DFT results

At the r²SCAN+rVV10 level, BCl3 adsorbed on GaN(0001), F-terminated at θ = 3/4 with respect to top Ga (undissociated, 0.95 molecules/nm²) (remark: not checked against measurements; the slab has an unscreened polarization field; a bond of the surface opens) shows a binding energy to the surface (negative if bound) of -1.96 eV.